C15 HfW2 [Fd-3m]; MACE-MPA-0 (machine-learned potential) (remark: without LO-TO splitting); ω_max(Γ) 216 1/cm
YScO3 [P3m1, #156]; PBEsol (remark: without LO-TO splitting); ω_max(Γ) 555 1/cm
θ-TaN [P-6m2], -1.5% biaxial strain in the (0001) plane; SevenNet-0 (machine-learned potential) (remark: without LO-TO splitting); ω_max(Γ) 539 1/cm
CuNiCo [Imm2, #44]; SevenNet-l3i5 (machine-learned potential) (remark: without LO-TO splitting); ω_max(Γ) 263 1/cm